Q: What does HSE06 give for the Mn-Ni-Al compound MnNi₂Al₃ [P4/mmm, No. 123] (remark: doubtful)?
A: The stiffness matrix element C44 is 110.8 GPa, the Poisson's ratio (Hill) is 0.245, the longitudinal acoustic velocity (polycrystalline average) is 6.426 km/s, the polycrystalline transverse sound velocity is 3.733 km/s and the Debye temperature (elastic) is 526.8 K.

Q: What does HSE06 give for K2MgTiTe4 [I-42m]?
A: The V/N is 34.3 A^3/atom.